{"formula": "first intermediate in the aqueous oxidation of the Si-Sn bond of SiH2(OH)-SnH3 (a cluster model of SiGeSn) by H2O2", "case": "3 further explicit waters, etchant at 1 mol/L, multistep oxidation; at this point: adduct", "xc": "ωB97M-V/SMD//B3LYP-D4", "Si-Sn WBO (bond to leaving group)": 0.85, "IAO-derived charge of the silicon center [e]": 0.86, "intrinsic atomic orbital (IAO) charge of the departing tin [e]": 0.36}